Within BLYP, iridium-site chromium in rutile-type IrO2 (1 in 8) is found to have a D(E) averaged from about 0.4 eV below to about 0.4 eV above EF of 0.448 states/eV per atom, a spin polarization near the Fermi level of 7.07 % and a maximum site-projected spin moment of 2.142 μB. Within PBEsol, Ba4Ge2Se4Te3S (space group Pm) (remark: doubtful) is found to have a CBM effective mass of 0.34 mₑ. SnGe(110) surface (space group F-43m, cubic) (6.6 Å film, hydrogen-capped) was studied in RPBE (remark: doubtful: it includes the strain energy of another functional's geometry), where its excess energy per unit surface area vs. the bulk and free H2 molecules equals 0.307 J/m². Within PBEsol, Cu5Ni(100) surface (space group C2/m, monoclinic) (8.2 Å film) is found to have a calculated energy band gap of 0.00 eV. A neutral P vacancy (site 2 of 2) in In2PAs (space group P3m1) (32-atom cell) was studied in PBE, where its average outward breathing displacement of the defect's nearest neighbours equals -0.131 Å and its maximum atomic displacement in the host lattice equals 0.381 Å. GaTa3Be (space group Cmmm, orthorhombic) was studied in PET-OMat-S (machine-learned potential), where its Hill-averaged shear modulus GH equals 92.43 GPa, its VRH Young's modulus equals 235.4 GPa, its Poisson's ratio (Voigt–Reuss–Hill average) equals 0.273, its polycrystalline longitudinal elastic wave velocity vl equals 4.721 km/s, its shear sound speed (polycrystalline) equals 2.637 km/s and its elastic-constant Debye temperature TD equals 350.3 K. Within PBEsol, vanadium-site bismuth (site 2 of 2) in VSiC2 (space group P3m1, trigonal) (12.5% Bi) is found to have a D(E) averaged from about 0.4 eV below to about 0.4 eV above EF of 0.402 states/eV per atom. Within LDA, the (11-20) surface of KTiSe2 (space group R3m) (5.6 Å film) is found to have a magnetic moment of 0.00 Bohr magnetons per atom. Within PBEsol, SnSb(100) surface (space group I-4m2, tetragonal) (14.9 Å film) is found to have an average nearest-neighbour interatomic distance of 3.030 Å, a vertical distance between the film's topmost and bottommost nuclei of 12.02 Å and a shortest interatomic distance d_min of 2.979 Å. Within PBE+D3(BJ), aluminum-site mercury in AlGaCu2S4 (space group I-4, tetragonal) (1 in 4) (remark: doubtful: it includes the strain energy of another functional's geometry) is found to have an energy of substitution of 2.95 eV. Within PBEsol, α-PbO2(100) surface (space group Pbcn, orthorhombic) (10.1 Å film) is found to have an average nearest-neighbour interatomic distance of 2.119 Å, a vertical distance between the film's topmost and bottommost nuclei of 9.829 Å and a shortest interatomic distance d_min of 2.078 Å. Within LDA, HfSiO4(110) surface (space group I41/amd, tetragonal) (9.3 Å film) is found to have an ionization potential of 8.13 eV. A neutral vacant tin site in NiAs-type SnPt (space group P63/mmc, hexagonal) (32-atom cell) was studied in BLYP, where its D(E) averaged from about 0.4 eV below to about 0.4 eV above EF equals 0.397 states/eV per atom. Within PBEsol, bromine-site tellurium in B1 NaBr (1 in 16) (remark: doubtful: it includes the strain energy of another functional's geometry) is found to have an energy of substitution of 3.50 eV. Within PBE, W2GaCuO8 (space group P2, monoclinic) is found to have a calculated largest energy gap near the Fermi level of 0.573 eV and a calculated ε(lowest unoccupied) − ε(highest occupied) of 0.573 eV. Si3GeSn2(010) surface (space group Cm, monoclinic) (4.1 Å film, hydrogen-capped) was studied in PBE, where its calculated Eg^dir equals 1.812 eV.